[PBE] orthorhombic Zr2VCo3Si3 (space group Amm2, No. 38): density ρ = 6.590 g/cm3, mean nearest-neighbour distance = 2.448 Å, a-axis lattice constant = 3.774 Å, lattice parameter b = 10.38 Å, cell length c = 6.357 Å, average Co-site bond length (12 nearest neighbors) = 2.682 Å
[PBEsol] trigonal Cu2GaAl2 (space group P3m1, No. 156): volume = 14.6 Å³/atom
[PBE] hexagonal Be2InN2Cl (space group P-6m2, No. 187): heat of formation = -0.30 eV atom⁻¹
[HSE06] tetragonal TiSiO4 (space group I-4, No. 82), (110)-plane biaxial strain: +1%: theoretical E_g = 5.66 eV
[BLYP] orthorhombic TaTi2RuO8 (space group Pmmm, No. 47) (remark: doubtful: it includes the strain energy of another functional's geometry): heat of formation = -2.65 eV atom⁻¹
[PW91] VWCO (space group R3m) (remark: doubtful: it includes the strain energy of another functional's geometry): heat of formation = -0.75 eV atom⁻¹
[PBEsol] hexagonal close-packed Rh, [11-20] axis strained uniaxially by +0.8%: DOS within ~0.2 eV of E_F = 1.733 states/eV per atom, E_strained − E_unstrained = 1.015 meV atom⁻¹, uniaxial stress σ (positive in tension) = 2.975 GPa
[r2SCAN] hexagonal Li2Fe3TeO8 (space group P6_3mc, No. 186), 4.5 GPa: total magnetic moment per atom = 1.00 Bohr magnetons per atom
[r2SCAN] anatase TiO2 (space group I41/amd), -1.2% biaxial strain in the (001) plane: CBM effective mass = 0.65 m0; vs expt.: unstrained TiO2 (anatase, I41/amd): electron mass 1 m_e (smallest effective mass, slightly oxygen-deficient)
[SevenNet-l3i5 (machine-learned potential)] rhombohedral MnHfO3 (space group R3c, No. 161) (remark: without LO-TO splitting): highest phonon wavenumber at q = 0 (without LO–TO splitting) = 722 cm^-1
[HSE06@PBE] InS, sheet, on the lattice of InSe: electron affinity = 3.66 eV
[PBE+D3(BJ)] orthorhombic GeSn2Cu3O6 (space group Pmm2, No. 25), 6 GPa (remark: doubtful): total magnetic moment per atom = 0.13 Bohr magnetons per atom
[PET-OMat-S (machine-learned potential)] hexagonal La2Ru3Pt3B4 (space group P6/mmm, No. 191): minimum optical phonon frequency ω_min at the Γ point (imaginary modes negative) = 57.08 cm^-1
[r2SCAN+D3(BJ)] trigonal MoSeS (space group P-3m1, No. 164), (0001)-plane biaxial strain: -0.8%: CBM effective mass = 0.61 m0
[PBEsol] ZnO, [0001] axis strained uniaxially by +1%: theoretical E_g^dir = 0.626 eV; vs expt.: unstrained ZnO (wurtzite, P63mc): band gap 3.2 eV
[EAM (force field)] tetragonal Ag3Au5 (space group I4/mmm, No. 139), (110)-plane biaxial strain: -1%: volume = 16.7 Å³/atom